Formula  Symmetry  System  Method  Result
C18H8B2N4O4  #2  at 2 GPa  HSEsol  theoretical smallest valence-to-conduction band gap at the same k-point 1.456 eV
Rb4Al5In  #44  +2% biaxial strain in the (001) plane, other dimensions held  HSE06  theoretical smallest valence-to-conduction band gap at the same k-point 0.639 eV
Ag2MgSiTe4  #82  -  B3LYP  theoretical smallest valence-to-conduction band gap at the same k-point 2.079 eV
C4H16B5NO11  P1  +1.5% biaxial strain in the (001) plane, other dimensions held  HSE06+D3  theoretical smallest valence-to-conduction band gap at the same k-point 7.214 eV
BaSrPb  #129  on the lattice of BaCaPb  HSE06  theoretical smallest valence-to-conduction band gap at the same k-point 0.259 eV; isotropic shear modulus μ (Hill approximation) 15.29 GPa; VRH-averaged elastic modulus E 39.44 GPa; elastic stiffness coefficient c11 54.15 GPa; elastic stiffness coefficient c12 11.77 GPa; elastic stiffness coefficient c13 23.70 GPa
RbLi3Al4H4  #6  on the lattice of RbLi3Ga4H4  ωB97X  theoretical smallest valence-to-conduction band gap at the same k-point 4.742 eV
LuBiO4  #14  -0.5% uniaxial strain along [001]  PBEsol  theoretical smallest valence-to-conduction band gap at the same k-point 0.709 eV
Ag2HgSiS4  #31  -1.5% biaxial strain in the (001) plane  PBE0  theoretical smallest valence-to-conduction band gap at the same k-point 2.433 eV; optical transition energy (median) 7.437 eV